We ran DD-PBE0 on HSE06 geometries on a defect pair of C substituting for O and La substituting for Al in sapphire (Al2O3) (charge +1, spin 1/2, about C1 symmetry) (remark: this charge is never the stable one) and found that its combined contribution of all aluminum atoms to the net spin magnetisation is 0.11 electrons, its combined contribution of all carbon atoms to the net spin magnetisation is 0.61 electrons, its combined contribution of all lanthanum atoms to the net spin magnetisation is 0.01 electrons and its combined contribution of all oxygen atoms to the net spin magnetisation is 0.27 electrons.
We ran DD-PBE0 on HSE06 geometries on a defect pair of Hf substituting for Al and Zn substituting for Al in wurtzite AlN (charge +1, spin 1/2, about Cs symmetry) and found that its combined contribution of all aluminum atoms to the net spin magnetisation is 0.00 electrons, its combined contribution of all hafnium atoms to the net spin magnetisation is 0.00 electrons, its combined contribution of all nitrogen atoms to the net spin magnetisation is 0.95 electrons and its combined contribution of all zinc atoms to the net spin magnetisation is 0.05 electrons.